* cubic CdRhDy4 (space group No. 216): r2SCAN EFG tensor eigenvalue V_zz for Rh 11.5 ×10²¹ V/m², Rh quadrupolar asymmetry parameter η_Q 0.00, EFG tensor eigenvalue V_zz for Cd 1.82 ×10²¹ V/m², Cd quadrupolar asymmetry parameter η_Q 0.00
* Nb3CrGa2C2 (space group P3m1): r2SCAN K_0 175 GPa